DFT-PBEsol run on Ta3W4Mo (#123) finished: density of states within about 0.2 eV of the Fermi level = 0.470 states/eV per atom, shear modulus (Hill average) = 111.3 GPa, Young's modulus (Hill average) = 294.1 GPa, elastic constant C11 = 447.6 GPa, elastic constant C12 = 195.1 GPa, elastic constant C13 = 181.6 GPa
DFT-PBEsol run on SrCa2Mg2Ga2(11-20) surface (#166), 4.8 Å thick layer finished: density of states within about 0.2 eV of the Fermi level = 0.890 states/eV per atom
DFT-HSE06 run on Zr2ZnAl(010) surface (#38), 8.4 Å thick layer finished: density of states within about 0.2 eV of the Fermi level = 0.771 states/eV per atom
DFT-r2SCAN run on ordered Hf0.5Zr0.5Ag(110) surface (#99), 12.1 Å thick layer finished: density of states within about 0.2 eV of the Fermi level = 0.645 states/eV per atom
DFT-PBEsol run on RhGa4(110) surface (#114), 10.5 Å thick layer finished: density of states within about 0.2 eV of the Fermi level = 0.330 states/eV per atom
r2SCAN+SOC run on Ta4NbW(110) surface (#123), 9.2 Å thick layer (remark: doubtful) finished: density of states within about 0.2 eV of the Fermi level = 1.027 states/eV per atom
r2SCAN+rVV10 run on AuNiSb (F-43m), (110) surface, 4.2 Å film finished: density of states within about 0.2 eV of the Fermi level = 0.847 states/eV per atom
DFT-PBEsol run on SbNbSe4 (#12), 2D slab, 1-layer (remark: doubtful: the cells may differ in a second way, such as a distortion that only some of them made, so their differences needn't come from the stated change) finished: density of states within about 0.2 eV of the Fermi level = 0.210 states/eV per atom
v2-sregTM run on MgIrP(010) surface (#14), 10.3 Å thick layer finished: density of states within about 0.2 eV of the Fermi level = 0.366 states/eV per atom
HSE12s run on YSc2Te4, (001)-oriented film, thickness ≈ 13 Å, indices referred to the ordered cell, Se substituted for the outermost Te finished: density of states within about 0.2 eV of the Fermi level = 0.479 states/eV per atom
r2SCAN+SOC run on Ru5Pt2 (Immm) finished: density of states within about 0.2 eV of the Fermi level = 1.000 states/eV per atom
DFT-r2SCAN run on Sc4Rh2AuCu (#166) finished: density of states within about 0.2 eV of the Fermi level = 0.555 states/eV per atom
rev-vdW-DF2 run on La4AsTe3 (R-3m), (10-10) surface, 3.8 Å film finished: density of states within about 0.2 eV of the Fermi level = 1.059 states/eV per atom
mBEEF run on RuPdO4 (#65) finished: density of states within about 0.2 eV of the Fermi level = 0.599 states/eV per atom
DFT-HSE06 run on Ta3Mo4Cr (#123) finished: density of states within about 0.2 eV of the Fermi level = 0.417 states/eV per atom
DFT-HSE06 run on Zr2TiGa2(100) surface (#127), 7.0 Å thick layer finished: density of states within about 0.2 eV of the Fermi level = 0.446 states/eV per atom, spin polarisation near the Fermi level = -10.52 %, largest spin moment on one atom = 1.266 μB